Calculated properties

We ran DFT (r2SCAN) on barium at the hafnium position adjacent to barium at the hafnium position (BaHf–BaHf) in monoclinic HfO2 (P21/c, no. 14) (0 charge state, on the oxygen site with 3 hafnium neighbors between 2.04 and 2.14 Å) and found that its Bader charge of O (mean over 2 atoms 2.1 Å from the defect's centre) is -0.75 e, its Bader charge of O (mean over 2 atoms 2.7 Å from the defect's centre) is -1.29 e, its Bader charge of O (mean over 2 atoms 3.3 Å from the defect's centre) is -0.69 e, its Bader charge of Hf (mean over 2 atoms 3.7 Å from the defect's centre) is 2.59 e, its Bader charge of O (mean over 2 atoms 3.7 Å from the defect's centre) is -1.33 e and its Bader charge of Hf (mean over 2 atoms 4.0 Å from the defect's centre) is 2.65 e.